formula & space group & system & functional & remark & result \\
\hline
RaGaAs & P3m1 & - & PET-MAD-S 1.6 (machine-learned potential) & - & K$_0$ 39 GPa \\
YPdBi$_2$ & P4/nmm & - & hybrid DFT (HSE06) & - & calculated band gap E$_g$ 0.00 eV \\
MgVN$_2$ (11$\bar{2}$0) & R$\bar{3}$m & 5.8 Å slab & r2SCAN+SOC & - & workfunction 3.26 eV \\
K$_3$NbSe$_2$Te$_2$ (110) & Fmm2 & 8.1 Å slab & optPBE-vdW & doubtful: it includes the strain energy of another functional's geometry & surface energy 0.28 J/m^2 \\
CoNiAs (110) & F$\bar{4}$3m & 5.7 Å slab & DFT (PBEsol) & - & surface energy 1.59 J/m^2 \\
α-UB$_2$C (001) & - & 8.1 Å slab & DFT (r2SCAN) & - & ⟨d$_{NN}$⟩ 1.731 Å; slab thickness between the outermost nuclei 6.698 Å; shortest nearest-neighbor distance 1.473 Å \\
KVS2O8 & R-3 & neutral V interstitial, 36-atom cell & SOGGA & - & net spin magnetic moment per cell 11 μ_B; highest spin moment of any atom 2.511 μ_B \\
ZnHfN$_2$ & I$\bar{4}$2d & - & hybrid DFT (HSE06) & - & formation enthalpy -0.96 eV/atom \\
Ca3Al2Ge4 & C2/m & (110) surface, 7.7 Å film & PET-OMAD-S (machine-learned potential) & - & surface energy 0.80 J/m^2 \\
Ag$_2$PdSn & P$\bar{6}$m2 & substitutional cadmium impurity at the palladium site, 1 of 9 replaced & vdW-DF2 & doubtful & N(E) within ~0.4 eV of E$_F$ 0.463 states/eV per atom \\
hP12-WB2 & P63/mmc & Li substituting for W, 1 in 16 & DFT (r2SCAN) & - & lattice parameter a 3.006 Å; c 13.94 Å; average distance from the dopant site to its 10 nearest neighbors 2.322 Å; relative variation of the volume per atom -0.403 % \\
face-centered cubic Co & - & substitutional indium, 1 of 27 replaced & DFT (PBEsol) & - & energy of substitution 0.75 eV \\
Co$_3$PtNi$_3$ (0001) & P6$_3$/m & 10.2 Å slab & hybrid DFT (HSE06) & - & magnetic moment 1.32 μ_B/atom \\
RhCoRu$_2$Ni$_2$ & Cm & - & r2SCAN+rVV10 & - & calculated band gap E$_g$ 0.00 eV \\
In$_5$AlSb$_6$ & P$\bar{4}$m2 & neutral vacancy on the antimony sublattice (site 3 of 3), 24 atoms per supercell, pure elements as reference & DFT (r2SCAN) & - & defect formation enthalpy ΔH$_f$ 2.75 eV \\
AgHg2GaS4 & I-42m & - & hybrid DFT (HSE06) & - & mean atomic volume 23.9 Å3/atom \\
In$_3$Au$_3$PdSn$_2$ & P3m1 & substitutional cadmium impurity at the tin site (10-fold site), 1 of 8 replaced & hybrid DFT (HSE06) & doubtful & energy of substitution -0.25 eV \\
double perovskite MgLa$_2$GeO$_6$ & - & substitutional lead impurity at the lanthanum site, 1 of 6 replaced & PBEsol+D3 & - & net spin magnetic moment per cell 0.992 μ_B; highest spin moment of any atom 0.204 μ_B \\
BaMg2Ag4Zn & R-3m & (11-20) surface, 4.6 Å film & DFT (r2SCAN) & doubtful & N(E) within ~0.2 eV of E$_F$ 0.317 states/eV per atom \\
HfNbMnCo & F$\bar{4}$3m & - & SevenNet-0 (machine-learned potential) & - & K$_0$ 191 GPa \\
scheelite-type NaReO$_4$ (001) & - & 8.7 Å slab & HSE06@PBE & - & calculated band gap E$_g$ 5.23 eV \\
Fe3GaAl & R-3m & - & SOGGA & - & N(E) within ~0.4 eV of E$_F$ 0.743 states/eV per atom; spin polarization near E$_F$ -25.19 %; highest spin moment of any atom 1.845 μ_B \\
TeO$_3$ & C2/m & two-dimensional crystal, 2 monolayers & r2SCAN+D3(BJ) & - & valence band maximum below the vacuum level 9.58 eV \\
LaY$_4$Al$_5$ (110) & P4/mmm & 10.2 Å slab & DFT (r2SCAN) & - & workfunction 3.12 eV \\